{"formula": "sulfur at the Σ11 [1-10](332) symmetrical tilt grain boundary in body-centered cubic molybdenum", "case": "interstitial, 4.3 solute atoms per nm²", "xc": "PBEsol + Landauer transport", "remark": "the same calculation in r2SCAN missed its lab check on pure metals' clean boundaries; may not be converged", "ΔRA relative to the clean boundary [fΩ m²]": -0.033, "specific resistance [fΩ m²]": 0.852, "average probability of electron reflection [%]": 51.5, "areal Landauer conductance [×10¹⁵ S/m²]": 0.6043}
{"formula": "Mn substituting for Ru at the Σ3 (111)[1-10] symmetric tilt grain boundary in CsCl-type RuAl", "case": "3.24 solute atoms per nm²", "xc": "PBEsol + Landauer transport", "remark": "the same calculation in r2SCAN missed its lab check on pure metals' clean boundaries; the functionals differ widely on the added resistance; what a magnetic solute adds depends strongly on the functional; may not be converged", "ΔRA relative to the clean boundary [fΩ m²]": 0.030, "specific resistance [fΩ m²]": 1.52, "average probability of electron reflection [%]": 67.9, "areal Landauer conductance [×10¹⁵ S/m²]": 0.4453}
{"formula": "W at the Σ = 9 (221)[1-10] symmetric tilt grain boundary in fcc Cu", "case": "substituting for Cu, 1.3 solute atoms per nm²", "xc": "r2SCAN + Landauer transport", "remark": "this method missed its lab check on pure metals' clean boundaries; may not be converged", "ΔRA relative to the clean boundary [fΩ m²]": 0.368, "specific resistance [fΩ m²]": 0.618, "average probability of electron reflection [%]": 41.3, "areal Landauer conductance [×10¹⁵ S/m²]": 0.6686}
{"formula": "Ta at the (11-22)[1-100] symmetric tilt grain boundary in hcp Ru", "case": "substituting for Ru, 4.23 solute atoms per nm²", "xc": "PBEsol + Landauer transport", "remark": "the same calculation in r2SCAN missed its lab check on pure metals' clean boundaries; may not be converged", "ΔRA relative to the clean boundary [fΩ m²]": 0.164, "specific resistance [fΩ m²]": 0.558, "average probability of electron reflection [%]": 48.2, "areal Landauer conductance [×10¹⁵ S/m²]": 0.8650}
{"formula": "Cu substituting for Ni at the Σ3 (111)[1-10] symmetric tilt grain boundary in CsCl-type NiAl", "case": "7.04 solute atoms per nm²", "xc": "PBEsol + Landauer transport", "remark": "the same calculation in r2SCAN missed its lab check on pure metals' clean boundaries; may not be converged", "ΔRA relative to the clean boundary [fΩ m²]": 0.091, "specific resistance [fΩ m²]": 0.771, "average probability of electron reflection [%]": 45.5, "areal Landauer conductance [×10¹⁵ S/m²]": 0.5904}
{"formula": "Cl substituting for Si at the Σ5 (310)[001] symmetric tilt grain boundary in fluorite CoSi2", "case": "1.12 solute atoms per nm²", "xc": "r2SCAN + Landauer transport", "remark": "this method missed its lab check on pure metals' clean boundaries; a lower structure may exist; may not be converged", "ΔRA relative to the clean boundary [fΩ m²]": 0.42, "specific resistance [fΩ m²]": 2.77, "average probability of electron reflection [%]": 68.8, "areal Landauer conductance [×10¹⁵ S/m²]": 0.2482}
{"formula": "Cl at the Σ = 9 (221)[1-10] symmetric tilt grain boundary in fcc Rh", "case": "substituting for Rh, 1.15 solute atoms per nm²", "xc": "LAK + Landauer transport", "remark": "the same calculation in r2SCAN missed its lab check on pure metals' clean boundaries; may not be converged", "ΔRA relative to the clean boundary [fΩ m²]": 0.039, "specific resistance [fΩ m²]": 0.435, "average probability of electron reflection [%]": 49.7, "areal Landauer conductance [×10¹⁵ S/m²]": 1.143}
{"formula": "C at the Σ = 9 (221)[1-10] symmetric tilt grain boundary in fcc Ir", "case": "interstitial, 2.25 solute atoms per nm²", "xc": "PBEsol + Landauer transport", "remark": "the same calculation in r2SCAN missed its lab check on pure metals' clean boundaries; may not be converged", "ΔRA relative to the clean boundary [fΩ m²]": 0.071, "specific resistance [fΩ m²]": 0.681, "average probability of electron reflection [%]": 57.4, "areal Landauer conductance [×10¹⁵ S/m²]": 0.8425}
{"formula": "Mo substituting for Si at the asymmetric 60° grain boundary (-9 3 4)/(-5 -1 20) in C11b MoSi2", "case": "lowest arrangement found, 3.32 antisite atoms per nm²", "xc": "PBEsol + Landauer transport", "remark": "the same calculation in r2SCAN missed its lab check on pure metals' clean boundaries; includes any change in the boundary's own structure; sensitive to the cell, as the crystal has few channels", "ΔRA relative to the clean boundary [fΩ m²]": 4.1}
{"formula": "Zn substituting for Ni at the (110) twin boundary in MnP-type NiSi", "case": "2.94 solute atoms per nm²", "xc": "LAK + Landauer transport", "remark": "the same calculation in r2SCAN missed its lab check on pure metals' clean boundaries; the solute changed the boundary's structure; may not be converged", "ΔRA relative to the clean boundary [fΩ m²]": 0, "specific resistance [fΩ m²]": 1.19, "average probability of electron reflection [%]": 41.6, "areal Landauer conductance [×10¹⁵ S/m²]": 0.3499}
{"formula": "Ru on the Sc site at the Σ5 (210)[001] symmetric tilt grain boundary of L1_2 Al3Sc", "case": "0.89 solute atoms per nm²", "xc": "r2SCAN + Landauer transport", "remark": "this method missed its lab check on pure metals' clean boundaries; may not be converged; the boundary changed form in its last relaxation", "ΔRA relative to the clean boundary [fΩ m²]": 0.33, "specific resistance [fΩ m²]": 1.87, "average probability of electron reflection [%]": 51.9, "areal Landauer conductance [×10¹⁵ S/m²]": 0.2772}